| Crystal | Symmetry | Functional | Compression modulus [GPa] |
|---|---|---|---|
| HgCu$_2$GeTe$_3$Se | Cm, no. 8 | r2SCAN+rVV10 | 57 |